Simulation summary

* La$_{3}$YNi$_{4}$O$_{10}$ (Pm, monoclinic): r2SCAN electron band mass 2.15 m_e
* YNpSb$_{2}$ (P4/mmm, tetragonal): PBEsol+SOC density of states N(E) averaged over approximately E$_{F}$ ± 0.2 eV 1.698 states/eV per atom, largest single-site spin moment (m$_{max}$) 3.323 μ_B, maximum absolute site-resolved orbital moment m$_{orb}$ 4.177 μ_B
* Mg2Si (Fm-3m), (311) surface, 11.4 Å film: PBEsol E$_{surf}$ 1.2 J/m²
* Co$_{4}$NiAl$_{5}$(110) (P4/mmm, tetragonal), thickness t = 8.0 Å: SG4 WF 4.8 eV
* AgInSe$_{2}$ (R$\bar{3}$m, rhombohedral), $\mathrm{Zn_{Ag}}$ center, 1/7 substitution: HSE06 density of states N(E) averaged over approximately E$_{F}$ ± 0.4 eV 0.075 states/eV per atom
* ZrSiP$_{2}$ (P1, triclinic), $\mathrm{As_{P}}$ center (next to 1 Si), 1/14 substitution: PBEsol density of states N(E) averaged over approximately E$_{F}$ ± 0.4 eV 0.082 states/eV per atom
* HfSTe, Ti substituting for Hf (12-fold site) in a sheet, 1 in 12: r2SCAN a 3.761 Å, lattice parameter b 6.560 Å, height difference Δz between the highest and lowest atoms 3.766 Å, average distance from the dopant site to its 2 nearest neighbors 2.469 Å, ΔA$_{atom}$/A$_{atom}$ -0.762 %
* cubic spinel ZnGa$_{2}$O$_{4}$: HSE06 computed max. energy gap near E$_{F}$ 4.367 eV, computed ε(lowest unoccupied) − ε(highest occupied) 4.367 eV
* Zr3PtCu2Al3 (P-62m), (10-10) surface, 11.4 Å film: HSE12s density of states N(E) averaged over approximately E$_{F}$ ± 0.2 eV 0.416 states/eV per atom
* W$_{4}$C$_{3}$(11$\bar{2}$0) (R$\bar{3}$m, rhombohedral), thickness t = 7.5 Å: r2SCAN mean NN distance 2.077 Å, film thickness (nucleus to nucleus) 6.386 Å, minimum distance between any two atoms 2.009 Å
* ordered LuSe$_{0.5}$S$_{0.5}$ (P4/mmm, tetragonal): vdW-DF-cx atomic volume 20 Å^3/atom
* InAlSe$_{3}$, 2D form: SCAN (remark: doubtful) E$_{vac}$ − E$_{CBM}$ 5.0 eV
* La2Pd6Sn (P-3m1), (10-11) surface, 11.6 Å film: r2SCAN density of states N(E) averaged over approximately E$_{F}$ ± 0.2 eV 0.521 states/eV per atom
* Y$_{2}$TiPd$_{9}$ (P4/mmm, tetragonal): r2SCAN+D3(BJ)-ATM density of states N(E) averaged over approximately E$_{F}$ ± 0.4 eV 0.429 states/eV per atom
* B$_{3}$P$_{2}$As (P3m1, trigonal): LDA computed E$_{gap}$ 1.0 eV
* LaZn$_{2}$In(001) (Pmma, orthorhombic), thickness t = 15.3 Å: r2SCAN WF 3.5 eV